Computed values

With GGA-PBE, we obtain for the (110) facet of InP (22.9 Å slab) a calculated min. direct gap of 0.951 eV. In experiments on bulk InP (F-43m), the band gap is 1.35 eV (300 K).

Calculations on tetragonal TaP (I4_1md) with optB88-vdW yield a volume of 16.0 Å³ per atom.